First-principles data

trigonal Zr4Ge2CN (P-3m1) by r²SCAN -> volume 16 Å3/atom